Calculated properties

* Ge (Fd-3m) with Te on 3.12% of the Ge sites (1.4×10²¹ cm⁻³), periodic array of neutral dopants, at the undoped r2SCAN lattice, site symmetry -43m: DFT (r2SCAN) (remark: not checked against measurements) mean nearest-neighbor distance of Te 2.732 Å, displacement of Te from the lattice site 0.00 Å, mean nearest-neighbor distance of the replaced atom in the undoped host 2.458 Å
* F-43m InAs with [Te_As] = 1.1×10²¹ cm⁻³ (6.25% of As sites), periodic array of neutral dopants, at the undoped r2SCAN+rVV10 lattice, site symmetry -43m: DFT (r2SCAN) (remark: not checked against measurements) mean nearest-neighbor distance of Te 2.870 Å, displacement of Te from the lattice site 0.00 Å, mean nearest-neighbor distance of the replaced atom in the undoped host 2.634 Å
* Si3Ge:Te (P-4m2, 12.5% of Ge sites, [Te] = 1.5×10²¹ cm⁻³), ordered alloy, periodic array of neutral dopants, at the undoped r2SCAN lattice, site symmetry -42m: DFT (r2SCAN) (remark: not checked against measurements) mean nearest-neighbor distance of Te 2.659 Å, displacement of Te from the lattice site 0.00 Å, mean nearest-neighbor distance of the replaced atom in the undoped host 2.396 Å
* bulk GaN (P63mc) in which tellurium occupies 6.25% of the nitrogen positions (impurity density 2.7×10²¹ cm⁻³), periodic array of neutral dopants, at the undoped r2SCAN lattice, site symmetry 3m: DFT (r2SCAN) (remark: not checked against measurements) mean nearest-neighbor distance of Te 2.394 Å, shortest nearest-neighbor distance of Te 2.384 Å, longest nearest-neighbor distance of Te 2.423 Å, displacement of Te from the lattice site 0.05 Å, mean nearest-neighbor distance of the replaced atom in the undoped host 1.948 Å
* tellurium-doped 3C-SiC (F-43m) with [Te_C] = 4.5×10²⁰ cm⁻³ (0.926% of that sublattice), periodic array of neutral dopants, at the undoped r2SCAN lattice, site symmetry -43m: DFT (r2SCAN) (remark: not checked against measurements) mean nearest-neighbor distance of Te 2.360 Å, displacement of Te from the lattice site 0.00 Å, mean nearest-neighbor distance of the replaced atom in the undoped host 1.887 Å
* GaN:Te (P6_3mc, N_Te = 9.2×10²⁰ cm⁻³, substitutional on 2.08% of the N sublattice), periodic array of neutral dopants, at the undoped r2SCAN lattice, site symmetry 3m: DFT (r2SCAN) (remark: not checked against measurements) mean nearest-neighbor distance of Te 2.434 Å, shortest nearest-neighbor distance of Te 2.429 Å, longest nearest-neighbor distance of Te 2.450 Å, displacement of Te from the lattice site 0.06 Å, mean nearest-neighbor distance of the replaced atom in the undoped host 1.948 Å
* 3C-SiC (F-43m) with Te on 3.7% of the C sites (1.8×10²¹ cm⁻³), periodic array of neutral dopants, at the undoped r2SCAN lattice, site symmetry -43m: DFT (r2SCAN) (remark: not checked against measurements) mean nearest-neighbor distance of Te 2.338 Å, displacement of Te from the lattice site 0.00 Å, mean nearest-neighbor distance of the replaced atom in the undoped host 1.887 Å